Ti8C2N [C2/m], dilute Sn solute | r2SCAN meta-GGA | heat of solution of Sn 1.11 eV | heat of solution of Sn at saturation 2.43 eV | change of volume by one atom of Sn 3.5 Å³